Computed values

According to rev-vdW-DF2, the reaction SiH3Cl* → SiH3* + Cl* on Si-terminated ZrSi2(021) (axes c < a < b) (remark: DFT didn't follow the whole path) has a Si-Cl bond length in the transition state (breaking bond) of 2.08 Å, an imaginary frequency of the transition state (magnitude, rigid slab) of 34 cm⁻¹, a transition-state net Bader charge of the adsorbate of -0.15 e and a ZPVE correction to the forward barrier height of -0.02 eV.